Computed values

At the PET-MAD-S 1.6 (machine-learned potential) level, Hg₃MgS₂Se₂ in Cmm2 shows a B0 of 50 GPa.
At the DFT (PBEsol) level, Li₂HgSiSSe₃ in Cm shows an E_onset (α = 10 μm⁻¹) of 2.219 eV, a reflectance R at λ = 589 nm of 28.21 %, a n(589 nm) of 3.234, an optical extinction coefficient at a wavelength of 589 nm of 0.303, a n(193 nm) of 2.503 and an optical extinction coefficient at a wavelength of 193 nm of 1.535.